{"formula": "α-Pt2Si", "case": "under biaxial strain of +2.4% in the (100) plane, other dimensions fixed", "xc": "HSE06", "remark": "without LO-TO splitting", "highest optical phonon frequency at Γ [1/cm]": 295}
{"formula": "TaHf3N", "sg": "Pm-3m", "xc": "LDA (VWN)", "near-Fermi-level density of states (DOS, window half-width ≈ 0.2 eV) [states/eV per atom]": 0.568}
{"formula": "PbZrTiSe6", "sg": "R3", "xc": "HSE06", "remark": "doubtful: it includes the strain energy of another functional's geometry", "ΔEf [eV/atom]": -0.87}
{"formula": "Ag2Sn", "sg": "Cmcm", "xc": "BEEF-vdW", "average volume per atom [Å^3/atom]": 21.1}
{"formula": "ZnCd5SeS3Te2", "sg": "Cm", "xc": "PBEsol", "bulk modulus B0 [GPa]": 53}
{"formula": "Cd2Si2BiAs3", "sg": "C2", "xc": "PET-MAD-S 1.6 (machine-learned potential)", "arithmetic mean of the Voigt and Reuss shear moduli [GPa]": 27.63, "isotropic Young's modulus in the Voigt–Reuss–Hill (VRH) scheme [GPa]": 71.35, "Hill-averaged Poisson ratio": 0.291, "longitudinal acoustic velocity (polycrystalline average) [km/s]": 4.061, "polycrystalline transverse sound velocity [km/s]": 2.205, "Debye temperature from elastic constants [K]": 246.9}
{"formula": "CdTlFI2", "sg": "P21/m", "xc": "LDA", "remark": "doubtful: it includes the strain energy of another functional's geometry", "ΔEf [eV/atom]": -1.22}
{"formula": "CdNa2GeSe3S", "sg": "Cm", "xc": "r2SCAN", "bulk modulus B0 [GPa]": 28}
{"formula": "ZrTi2S4Se2", "sg": "P3m1", "case": "under biaxial strain of -1% in the (0001) plane", "xc": "r2SCAN+D3(BJ)", "near-Fermi-level density of states (DOS, window half-width ≈ 0.2 eV) [states/eV per atom]": 0.128, "strain energy per atom [meV per atom]": 2.184, "average in-plane normal stress (+ tensile, − compressive) [GPa]": -1.582}
{"formula": "BiLu2SbO6", "sg": "R3", "xc": "r2SCAN", "mass per unit volume [g/cm^3]": 7.719, "avg. NN distance rNN [angstrom]": 2.074, "lattice parameter a [angstrom]": 6.096, "average distance between Bi and its 6 nearest neighbours [angstrom]": 2.627}
{"formula": "AlCu2Mo", "sg": "P63/mmc", "xc": "SevenNet-0 (machine-learned potential)", "remark": "without LO-TO splitting", "highest optical phonon frequency at Γ [1/cm]": 299}
{"formula": "AgCo2Zr2", "sg": "Immm", "case": "under biaxial strain of -1.5% in the (001) plane", "xc": "PBEsol", "near-Fermi-level density of states (DOS, window half-width ≈ 0.2 eV) [states/eV per atom]": 0.900, "maximum local spin moment [Bohr magnetons]": 0.000, "strain energy per atom [meV per atom]": 5.039, "average in-plane normal stress (+ tensile, − compressive) [GPa]": -3.617, "spin polarization ratio near the Fermi energy [%]": -1.42}